Computed values

Calculations on a 2D sheet of BaSn3O4 with HSE06@PBE yield a theoretical VBM–CBM gap of 2.57 eV.